Relaxed structures from a DFT study of these cases:
- a Si dangling bond (backed by two N and one O) with added S near the interface of SiO2 on Si3N4
- a Si dangling bond (backed by two N and one O) near the interface of SiO2 on Si3N4

They can include metastable forms and reference structures, such as a clean host or a free molecule. Learned potentials proposed many of the starting structures, and made any amorphous part.

A periodic cell (H10N81O75SSi97, charge -1), relaxed in r2SCAN:
264
Lattice="11.3 0 0 0 11.3 0 0.0291 0.0511 25.4063" pbc="T T T"
Si 6.853 8.625 0.248
O 6.262 10.13 0.156
O 9 5.853 0.347
N 1.777 6.462 0.331
Si 3.193 9.711 0.321
N 10.693 7.848 0.414
O 10.521 10.541 0.403
Si 9.426 2.106 0.52
O 10.902 2.809 0.789
O 5.005 5.902 0.766
N 4.162 8.339 0.822
N 1.652 9.246 0.879
Si 1.026 1.995 0.992
Si 6.121 4.754 1.055
N 3.743 11.131 1.1
N 8.238 3.042 1.324
Si 3.43 3.8 1.297
Si 5.479 10.904 1.297
Si 9.997 6.586 1.386
O 2.434 2.556 1.604
N 6.211 1.024 1.665
N 5.04 3.488 1.708
N 6.611 7.954 1.833
Si 10.566 11.107 1.942
N 9.19 0.783 1.987
N 11.199 5.474 1.978
Si 1.516 6.114 1.951
Si 7.729 1.553 2.12
N 0.621 0.891 2.226
N 2.718 4.957 2.332
N 7.088 5.255 2.419
Si 5.01 8.399 2.375
Si 1.278 9.172 2.576
Si 5.477 2.157 2.739
Si 8.011 3.857 2.802
N 5.168 10.035 2.816
Si 7.377 6.893 2.936
N 9.135 7.069 2.89
N 10.97 9.746 2.908
Si 3.723 11.006 2.889
H 10.258 9.024 2.968
N 1.465 7.521 3.069
Si 10.962 4.591 3.433
N 7.02 2.544 3.456
H 3.626 6.842 3.465
N 2.351 10.17 3.518
N 4.249 1.261 3.636
N 0.874 3.422 3.736
N 9.477 3.838 3.725
N 4.388 7.462 3.692
Si 0.684 1.696 3.823
Si 2.376 4.237 3.843
H 9.69 1.491 3.857
N 10.455 1.31 4.493
Si 9.643 6.686 4.528
N 11.152 5.976 4.633
N 6.819 7.342 4.583
N 2.409 5.657 4.738
Si 1.328 6.901 4.714
N 1.918 1.132 4.928
N 3.415 3.509 5.001
Si 3.487 1.846 5.112
N 8.441 5.516 5.143
Si 1.866 10.701 5.099
H 7.403 2.438 5.198
Si 5.235 7.183 5.154
Si 9.039 3.967 5.437
N 0.314 10.373 5.696
Si 10.28 0.292 5.787
N 9.256 7.756 5.847
Si 7.78 6.81 5.926
N 8.053 2.68 5.965
Si 3.295 4.969 5.963
N 4.856 5.645 6.032
N 1.838 7.682 6.212
N 3.061 10.127 6.236
H 10.887 4.92 6.336
N 8.913 10.664 6.279
H 5.544 10.661 6.414
N 10.197 4.237 6.633
N 5.055 8.256 6.554
N 4.157 1.516 6.692
Si 3.342 8.505 6.788
Si 9.284 9.06 6.89
Si 4.271 11.112 6.965
N 10.731 0.833 7.324
N 2.268 5.152 7.382
Si 5.784 5.251 7.438
N 6.995 6.535 7.409
Si 0.349 10.616 7.391
Si 7.463 2.47 7.547
N 6.055 3.524 7.66
Si 1.815 6.778 7.739
N 7.688 9.144 7.754
Si 7.977 10.878 7.751
N 6.791 0.849 7.924
Si 6.319 8.118 7.851
N 10.744 9.267 7.97
Si 4.667 2.53 8.088
N 1.626 0.184 8.161
Si 10.252 3.772 8.234
N 0.586 3.135 8.291
N 3.155 7.675 8.325
Si 0.528 1.472 8.418
N 8.919 2.701 8.516
Si 1.953 4.046 8.64
N 4.214 10.822 8.699
N 3.264 3.074 8.893
N 4.893 5.525 8.858
N 0.58 6.935 8.956
Si 5.66 0.353 9.237
N 8.871 11.156 9.197
Si 0.232 8.588 9.312
Si 4.285 7.001 9.44
Si 2.597 10.946 9.443
N 5.607 8.132 9.468
Si 9.399 1.454 9.6
N 10.216 4.839 9.584
H 5.264 4.968 9.619
N 5.095 1.84 9.717
N 1.693 9.528 9.883
N 11.083 1.25 9.983
H 9.35 4.838 10.102
N 1.698 4.808 10.18
Si 0.237 5.72 10.211
N 6.462 10.634 10.307
Si 3.569 2.281 10.425
N 2.415 0.976 10.683
Si 8.047 11.166 10.685
Si 5.856 9.126 10.844
N 10.897 8.674 10.905
N 8.433 1.566 11.001
N 3.851 6.484 11.038
H 8.787 7.039 11.06
Si 0.65 0.848 11.381
Si 2.92 5.009 11.36
Si 1.169 9.2 11.479
N 3.68 3.47 11.716
Si 9.968 7.53 11.782
N 11.156 6.235 11.85
O 7.026 8.726 11.939
N 4.453 9.173 11.914
N 8.699 10.735 12.241
Si 3.758 7.63 12.32
N 0.943 10.664 12.292
N 2.029 7.999 12.414
Si 9.083 1.149 12.507
N 10.781 1.584 12.607
O 2.226 5.402 12.792
O 5.639 4.74 12.917
Si 1.143 6.599 12.946
Si 7.424 9.927 13.008
N 6.08 11.059 13.04
Si 4.556 3.54 13.247
N 9.623 8.162 13.336
Si 4.598 10.244 13.318
H 10.187 8.987 13.52
O 3.255 11.136 13.539
O 5.436 2.246 13.596
O 8.058 1.603 13.711
N 4.665 7.04 13.749
Si 1.694 10.744 13.817
Si 6.029 5.96 13.909
O 7.476 6.754 13.902
Si 6.513 1.131 13.975
Si 0.137 1.898 14.129
O 1.27 3.042 14.121
O 0.827 6.871 14.527
Si 8.424 7.949 14.538
O 0.89 0.552 14.644
O 3.641 3.76 14.614
O 1.529 9.416 14.691
N 7.56 9.438 14.659
N 4.835 9.533 14.896
O 10.323 2.296 15.207
Si 4.519 7.901 15.242
O 6.219 5.151 15.315
Si 2.275 3.29 15.386
O 6.372 0.516 15.486
Si 1.532 8.008 15.469
Si 6.267 10.174 15.643
O 3.051 7.598 15.83
O 9.131 7.79 15.98
O 2.442 1.877 16.221
O 5.642 7.385 16.322
O 1.526 4.363 16.396
Si 6.354 5.96 16.708
Si 10.263 2.049 16.801
O 10.51 5.793 16.802
O 0.828 8.236 16.895
O 8.749 1.625 17.08
O 0.088 0.988 17.247
Si 9.325 6.799 17.243
O 6.12 9.923 17.246
O 7.847 6.105 17.327
Si 1.696 0.914 17.356
Si 0.244 4.692 17.386
O 1.967 10.591 17.458
O 10.625 3.389 17.601
O 5.504 5.113 17.744
Si 1.229 9.272 18.099
O 4.712 2.79 18.364
Si 7.993 1.763 18.498
O 6.819 0.706 18.592
O 7.31 3.235 18.624
Si 5.825 10.77 18.61
O 2.271 1.597 18.712
Si 5.834 3.9 18.749
O 9.704 7.506 18.664
O 11.103 9.711 18.735
O 4.369 0.163 18.764
O 0.685 5.186 18.842
Si 3.836 1.655 19.126
O 2.143 8.451 19.182
O 9.095 1.333 19.58
Si 9.994 8.853 19.559
O 8.557 9.552 19.763
O 6.043 9.866 19.938
O 5.755 4.632 20.179
O 3.877 6.601 20.189
Si 0.79 5.038 20.455
Si 2.555 7.52 20.47
O 3.937 2.135 20.662
O 1.882 3.86 20.667
O 1.361 6.498 20.908
Si 7.387 9.876 20.858
Si 4.859 5.637 21.077
O 10.617 8.766 21.063
Si 9.009 1.027 21.185
O 10.7 4.655 21.219
O 7.685 0.076 21.435
Si 3.143 3.274 21.494
O 10.268 0.083 21.563
O 9.006 2.575 21.677
O 2.916 8.496 21.72
O 4.002 4.573 21.958
O 5.811 6.566 21.964
O 7.27 8.757 22.026
Si 10.841 9.992 22.15
Si 10.05 3.615 22.343
O 1.127 10.278 22.373
O 2.65 2.485 22.785
O 11.286 2.718 22.855
Si 6.811 7.439 22.884
Si 2.189 9.214 22.969
O 8.088 6.527 23.287
O 10.148 9.473 23.508
Si 1.364 2.936 23.629
O 9.336 4.385 23.577
O 1.426 4.622 23.723
O 1.276 8.139 23.778
O 3.66 6.546 23.99
O 3.215 9.825 24.076
S 8.747 1.246 24.309
Si 8.329 5.349 24.397
N 6.087 7.798 24.391
Si 2.519 5.5 24.558
O 1.451 1.867 24.844
O 6.92 4.746 24.986
Si 4.691 7.153 25.129
Si 9.936 9.286 25.097
O 3.341 4.239 25.159
O 8.422 8.871 25.347
Si 1.048 7.979 25.371

A periodic cell (H10N81O75SSi97, charge +2, net moment 1 μB), relaxed in r2SCAN:
264
Lattice="11.3 0 0 0 11.3 0 0.0291 0.0511 25.4063" pbc="T T T"
O 6.313 10.124 0.117
Si 6.901 8.613 0.234
O 10.608 10.529 0.232
N 1.81 6.433 0.322
Si 3.226 9.712 0.287
O 8.963 5.921 0.405
N 10.738 7.824 0.404
Si 9.615 2.278 0.543
O 11.101 2.881 0.679
O 4.999 5.925 0.811
N 4.212 8.357 0.801
N 1.693 9.235 0.855
Si 1.187 1.974 0.986
Si 6.112 4.794 1.104
N 3.777 11.133 1.072
Si 5.509 10.9 1.249
N 8.356 3.123 1.252
Si 3.486 3.812 1.329
Si 10.025 6.61 1.415
N 9.248 0.832 1.567
N 6.262 1.04 1.56
O 2.538 2.537 1.675
N 5.093 3.505 1.75
N 6.655 7.961 1.831
Si 10.644 11.103 1.776
Si 1.539 6.114 1.945
Si 7.779 1.596 1.965
N 11.209 5.481 1.987
N 0.644 0.899 2.163
N 2.726 4.951 2.331
N 7.117 5.264 2.448
Si 5.048 8.409 2.362
Si 1.308 9.179 2.546
Si 5.536 2.131 2.714
Si 8.058 3.878 2.769
N 10.976 9.777 2.798
N 5.223 10.051 2.782
Si 7.412 6.914 2.942
N 9.166 7.084 2.926
H 10.26 9.067 2.911
Si 3.767 11.005 2.869
N 1.473 7.531 3.052
N 7.131 2.505 3.351
H 3.679 6.842 3.446
Si 10.987 4.632 3.46
N 2.381 10.176 3.483
N 4.321 1.252 3.624
N 0.863 3.423 3.73
N 9.484 3.869 3.735
N 4.435 7.471 3.68
Si 0.693 1.688 3.79
Si 2.381 4.233 3.842
H 9.692 1.856 4.053
N 10.43 1.25 4.375
N 11.179 5.999 4.65
Si 9.692 6.751 4.566
N 6.86 7.283 4.601
N 2.427 5.665 4.719
Si 1.367 6.925 4.708
N 1.947 1.137 4.861
N 3.427 3.515 4.985
Si 3.518 1.851 5.091
Si 1.886 10.71 5.07
H 7.409 2.404 5.196
Si 5.248 7.173 5.165
N 8.52 5.55 5.254
Si 9.03 3.949 5.433
N 0.315 10.409 5.64
Si 10.267 0.306 5.744
N 9.275 7.802 5.866
N 8.048 2.676 5.951
Si 3.304 4.978 5.957
N 4.865 5.653 6.031
Si 7.809 6.864 5.989
N 1.856 7.71 6.189
N 3.069 10.149 6.216
H 10.916 4.921 6.31
N 8.905 10.694 6.269
H 5.545 10.668 6.419
N 5.074 8.267 6.538
N 10.209 4.257 6.62
N 4.164 1.533 6.67
Si 3.356 8.531 6.777
Si 9.299 9.113 6.915
Si 4.274 11.134 6.965
N 10.741 0.884 7.259
Si 0.362 10.661 7.349
N 2.259 5.178 7.355
N 6.997 6.56 7.435
Si 5.781 5.271 7.458
Si 7.439 2.485 7.554
N 6.046 3.544 7.641
Si 1.818 6.811 7.727
N 7.695 9.171 7.754
Si 7.97 10.912 7.753
N 6.78 0.875 7.915
Si 6.325 8.149 7.88
N 10.762 9.32 7.943
N 1.621 0.231 8.138
Si 4.647 2.551 8.081
N 0.54 3.195 8.257
Si 10.211 3.827 8.27
N 3.168 7.697 8.305
Si 0.508 1.508 8.392
N 8.902 2.74 8.497
Si 1.944 4.091 8.629
N 4.202 10.85 8.69
N 3.229 3.085 8.865
N 4.882 5.547 8.864
N 0.574 6.975 8.923
Si 5.644 0.38 9.243
N 8.875 11.199 9.185
Si 0.235 8.633 9.299
Si 2.581 10.984 9.436
Si 4.283 7.03 9.454
N 5.602 8.163 9.475
Si 9.385 1.499 9.601
N 10.181 4.918 9.571
H 5.246 4.989 9.631
N 5.074 1.873 9.7
N 1.688 9.561 9.863
N 11.079 1.32 9.963
H 9.332 4.914 10.119
N 1.68 4.844 10.156
Si 0.23 5.777 10.199
N 6.463 10.661 10.291
Si 3.546 2.311 10.42
N 2.395 1.009 10.667
Si 8.043 11.201 10.683
N 10.887 8.71 10.879
Si 5.854 9.16 10.861
N 8.418 1.61 10.985
N 3.832 6.518 11.038
H 8.776 7.077 11.025
Si 0.633 0.89 11.389
Si 2.902 5.039 11.356
Si 1.157 9.233 11.468
N 3.646 3.494 11.703
N 11.145 6.277 11.827
Si 9.95 7.569 11.76
O 7.039 8.768 11.933
N 4.454 9.204 11.92
N 8.699 10.786 12.234
Si 3.744 7.669 12.327
N 0.931 10.7 12.276
N 2.012 8.031 12.399
Si 9.063 1.203 12.501
N 10.767 1.625 12.612
O 2.197 5.421 12.777
O 5.57 4.77 12.929
Si 1.127 6.63 12.938
Si 7.434 9.965 13.011
N 6.084 11.093 13.036
Si 4.503 3.559 13.258
N 9.604 8.185 13.314
Si 4.607 10.277 13.333
H 10.182 8.994 13.525
O 3.25 11.149 13.526
O 5.386 2.266 13.595
O 8.023 1.683 13.671
N 4.64 7.092 13.757
Si 1.691 10.762 13.805
Si 5.987 5.99 13.911
O 7.441 6.774 13.891
Si 6.496 1.179 13.963
Si 0.068 1.884 14.179
O 1.106 3.111 14.276
O 0.823 6.887 14.519
Si 8.408 7.958 14.518
O 0.91 0.577 14.634
O 3.558 3.754 14.604
O 1.504 9.434 14.676
N 7.579 9.468 14.654
N 4.856 9.591 14.924
O 10.188 2.068 15.257
O 6.16 5.189 15.322
Si 4.515 7.96 15.255
Si 2.231 3.294 15.446
O 6.407 0.568 15.48
Si 1.522 8.028 15.459
Si 6.312 10.225 15.645
O 3.046 7.655 15.84
O 9.13 7.767 15.947
O 2.45 1.863 16.241
O 5.643 7.447 16.333
O 1.553 4.362 16.518
Si 6.323 6.005 16.706
O 10.508 5.779 16.825
Si 10.261 1.938 16.863
O 0.803 8.233 16.882
Si 9.305 6.783 17.212
O 0.135 0.941 17.305
O 7.825 6.102 17.314
O 6.263 10.014 17.265
Si 1.739 0.874 17.37
O 8.839 1.445 17.401
Si 0.205 4.654 17.415
O 10.582 3.347 17.544
O 2.011 10.548 17.485
O 5.458 5.188 17.761
Si 1.226 9.242 18.092
O 4.707 2.804 18.305
O 7.282 3.288 18.546
O 9.665 7.503 18.637
Si 5.902 10.78 18.649
O 4.445 0.169 18.722
O 2.31 1.554 18.731
Si 7.983 1.845 18.692
Si 5.798 3.936 18.7
O 11.103 9.714 18.724
O 6.902 0.705 18.91
O 0.534 5.078 18.935
Si 3.882 1.647 19.083
O 2.068 8.363 19.198
Si 10 8.828 19.513
O 8.597 9.586 19.791
O 6.051 9.797 19.945
O 8.939 1.79 20.03
O 5.738 4.589 20.174
O 3.839 6.536 20.182
Si 0.748 4.929 20.515
Si 2.504 7.434 20.468
O 4.003 2.13 20.621
O 1.827 3.747 20.731
Si 7.384 9.767 20.862
O 1.331 6.386 20.963
O 10.647 8.677 21.011
Si 4.837 5.593 21.062
Si 8.959 0.874 21.345
O 10.649 4.472 21.351
Si 3.174 3.218 21.466
O 10.277 11.294 21.543
O 7.67 11.231 21.581
O 2.904 8.415 21.709
O 3.976 4.541 21.954
O 5.792 6.496 21.982
O 7.317 8.627 22.004
Si 10.874 9.879 22.095
O 1.136 10.226 22.353
O 9.01 2.166 22.519
Si 10.166 3.557 22.6
O 2.752 2.395 22.77
Si 6.829 7.339 22.87
Si 2.215 9.172 22.943
O 0.073 2.618 23.039
O 8.105 6.396 23.265
O 10.127 9.38 23.437
Si 1.535 2.872 23.671
O 1.509 4.555 23.727
O 9.395 4.29 23.814
O 1.292 8.113 23.77
O 3.709 6.524 23.997
O 3.242 9.798 24.044
S 8.887 1.297 24.183
N 6.157 7.742 24.399
Si 8.322 5.346 24.482
Si 2.579 5.473 24.56
O 1.652 1.788 24.872
O 6.913 4.732 25.041
Si 9.994 9.219 25.032
Si 4.727 7.154 25.128
O 3.394 4.209 25.181
Si 1.098 7.956 25.359
O 8.474 8.903 25.366

A periodic cell (H10N81O75SSi97, charge +3), relaxed in r2SCAN:
264
Lattice="11.3 0 0 0 11.3 0 0.0291 0.0511 25.4063" pbc="T T T"
O 6.314 10.126 0.111
Si 6.904 8.614 0.225
O 10.613 10.532 0.231
N 1.813 6.434 0.318
Si 3.226 9.712 0.277
O 8.961 5.921 0.406
N 10.74 7.828 0.402
Si 9.613 2.28 0.531
O 11.098 2.883 0.682
O 4.999 5.93 0.813
N 4.212 8.359 0.794
N 1.695 9.236 0.853
Si 1.186 1.981 0.983
Si 6.111 4.797 1.099
N 3.781 11.133 1.07
Si 5.515 10.906 1.24
N 8.355 3.124 1.251
Si 3.486 3.816 1.327
Si 10.026 6.613 1.405
N 9.251 0.835 1.569
N 6.265 1.042 1.563
O 2.535 2.544 1.681
N 5.093 3.508 1.752
N 6.655 7.965 1.828
Si 10.645 11.107 1.771
Si 1.539 6.116 1.938
Si 7.785 1.598 1.965
N 11.21 5.486 1.987
N 0.647 0.903 2.164
N 2.73 4.959 2.335
Si 5.046 8.407 2.349
N 7.113 5.267 2.45
Si 1.307 9.181 2.538
Si 5.54 2.136 2.711
Si 8.057 3.881 2.764
N 10.978 9.783 2.8
N 5.217 10.052 2.774
Si 7.414 6.915 2.929
N 9.165 7.089 2.922
H 10.262 9.069 2.896
Si 3.765 11.012 2.862
N 1.474 7.534 3.053
N 7.132 2.507 3.353
H 3.662 6.855 3.431
Si 10.985 4.634 3.455
N 2.383 10.178 3.479
N 4.323 1.254 3.623
N 0.863 3.428 3.734
N 9.483 3.874 3.735
N 4.427 7.469 3.672
Si 0.696 1.694 3.781
Si 2.38 4.237 3.839
H 9.694 1.864 4.05
N 10.434 1.261 4.376
Si 9.685 6.752 4.557
N 6.849 7.291 4.602
N 2.421 5.666 4.726
N 11.173 6.002 4.653
Si 1.358 6.925 4.7
N 1.947 1.141 4.862
N 3.425 3.516 4.991
Si 3.521 1.851 5.084
Si 5.236 7.156 5.147
Si 1.886 10.716 5.055
H 7.411 2.414 5.186
N 8.512 5.558 5.248
Si 9.031 3.96 5.431
N 0.318 10.408 5.636
Si 10.27 0.307 5.731
N 8.046 2.684 5.948
N 9.267 7.81 5.859
Si 3.295 4.973 5.957
N 4.859 5.654 6.034
Si 7.807 6.866 5.985
N 1.848 7.709 6.196
N 3.066 10.153 6.214
H 10.907 4.931 6.31
N 8.912 10.701 6.278
H 5.544 10.634 6.434
N 10.216 4.248 6.617
N 5.051 8.235 6.552
N 4.173 1.527 6.668
Si 3.33 8.54 6.774
Si 9.298 9.112 6.91
Si 4.274 11.131 6.968
N 10.751 0.885 7.248
Si 0.367 10.657 7.339
N 2.259 5.179 7.363
N 6.996 6.561 7.436
Si 7.441 2.49 7.546
Si 5.784 5.271 7.46
N 6.043 3.546 7.642
Si 1.805 6.807 7.726
N 7.692 9.174 7.751
Si 7.97 10.913 7.753
N 6.785 0.875 7.919
Si 6.336 8.142 7.9
N 10.759 9.327 7.946
N 1.616 0.221 8.145
Si 4.647 2.549 8.08
N 0.538 3.189 8.275
Si 10.207 3.83 8.261
N 3.157 7.709 8.315
Si 0.507 1.502 8.396
N 8.9 2.741 8.497
Si 1.945 4.091 8.637
N 4.201 10.848 8.692
N 3.23 3.085 8.865
N 4.877 5.554 8.859
N 0.565 6.973 8.92
Si 5.644 0.378 9.248
N 8.872 11.205 9.191
Si 0.229 8.628 9.297
Si 2.588 10.988 9.438
Si 4.285 7.03 9.466
N 5.602 8.163 9.482
Si 9.375 1.512 9.61
N 10.177 4.916 9.569
H 5.217 4.979 9.624
N 5.073 1.871 9.699
N 1.697 9.549 9.857
N 11.073 1.308 9.96
H 9.329 4.905 10.12
N 1.679 4.847 10.158
Si 0.223 5.773 10.202
N 6.464 10.659 10.29
Si 3.549 2.314 10.425
N 2.391 1.012 10.665
Si 8.039 11.203 10.697
N 10.896 8.709 10.883
Si 5.857 9.161 10.873
N 8.413 1.612 10.992
N 3.83 6.514 11.042
H 8.776 7.09 11.021
Si 0.631 0.89 11.398
Si 2.899 5.034 11.365
Si 1.169 9.223 11.475
N 3.646 3.493 11.705
N 11.144 6.287 11.824
Si 9.943 7.574 11.77
O 7.045 8.768 11.934
N 4.454 9.201 11.922
N 8.702 10.787 12.239
Si 3.753 7.663 12.337
N 0.948 10.696 12.268
N 2.017 8.021 12.394
Si 9.066 1.205 12.511
N 10.772 1.625 12.611
O 2.19 5.415 12.78
O 5.568 4.769 12.928
Si 1.125 6.627 12.946
Si 7.438 9.962 13.021
N 6.089 11.09 13.035
Si 4.505 3.557 13.268
N 9.601 8.19 13.319
Si 4.612 10.276 13.339
O 3.256 11.149 13.524
O 5.386 2.26 13.588
H 10.197 8.979 13.551
O 8.022 1.684 13.673
N 4.645 7.09 13.759
Si 1.699 10.76 13.812
Si 5.995 5.984 13.916
O 7.443 6.774 13.884
Si 6.495 1.177 13.967
Si 0.071 1.885 14.185
O 1.114 3.107 14.274
O 0.819 6.891 14.519
Si 8.407 7.952 14.528
O 0.905 0.57 14.628
O 3.559 3.752 14.606
O 1.515 9.425 14.665
N 7.575 9.463 14.66
N 4.861 9.584 14.924
O 10.185 2.065 15.254
O 6.168 5.184 15.322
Si 4.517 7.952 15.264
O 6.404 0.564 15.48
Si 2.233 3.29 15.454
Si 1.523 8.027 15.467
Si 6.313 10.224 15.66
O 3.047 7.647 15.839
O 9.135 7.761 15.95
O 2.449 1.855 16.237
O 5.652 7.441 16.329
O 1.557 4.36 16.518
Si 6.33 5.998 16.711
O 10.517 5.779 16.824
Si 10.258 1.936 16.863
O 0.801 8.238 16.882
Si 9.312 6.778 17.219
O 0.135 0.938 17.296
O 7.831 6.097 17.313
O 6.256 10.01 17.272
Si 1.738 0.872 17.375
O 8.836 1.445 17.399
Si 0.209 4.652 17.419
O 10.584 3.346 17.538
O 2.012 10.547 17.483
O 5.457 5.185 17.759
Si 1.225 9.245 18.098
O 4.703 2.802 18.301
O 7.278 3.287 18.541
O 9.669 7.501 18.639
O 4.44 0.169 18.724
O 2.306 1.556 18.732
Si 7.98 1.845 18.692
Si 5.795 3.932 18.701
O 11.101 9.716 18.725
Si 5.896 10.78 18.659
O 6.902 0.702 18.909
O 0.536 5.073 18.938
Si 3.879 1.647 19.086
O 2.068 8.361 19.196
Si 9.999 8.829 19.515
O 8.594 9.584 19.79
O 8.937 1.794 20.029
O 6.048 9.796 19.951
O 5.736 4.586 20.173
O 3.84 6.535 20.181
Si 0.75 4.929 20.519
Si 2.506 7.432 20.467
O 4.005 2.131 20.622
O 1.828 3.746 20.738
Si 7.384 9.767 20.863
O 1.332 6.387 20.964
O 10.649 8.679 21.012
Si 4.838 5.592 21.062
Si 8.958 0.874 21.341
O 10.65 4.474 21.355
Si 3.177 3.219 21.468
O 10.277 11.298 21.54
O 7.67 11.232 21.581
O 2.908 8.417 21.705
O 3.978 4.542 21.958
O 5.794 6.494 21.981
O 7.322 8.628 22.007
Si 10.876 9.883 22.091
O 1.137 10.232 22.351
O 9.008 2.165 22.522
Si 10.168 3.558 22.601
O 2.756 2.394 22.772
Si 6.833 7.337 22.864
Si 2.216 9.177 22.934
O 0.072 2.614 23.043
O 8.108 6.395 23.265
O 10.128 9.385 23.435
Si 1.536 2.869 23.667
O 1.509 4.553 23.728
O 9.397 4.285 23.82
O 1.296 8.116 23.765
O 3.71 6.525 23.993
O 3.243 9.803 24.04
S 8.881 1.301 24.173
N 6.161 7.74 24.396
Si 8.323 5.345 24.479
Si 2.58 5.473 24.552
O 1.655 1.789 24.874
O 6.913 4.734 25.041
Si 9.997 9.224 25.027
Si 4.73 7.153 25.119
O 3.397 4.213 25.182
Si 1.099 7.956 25.351
O 8.479 8.906 25.373
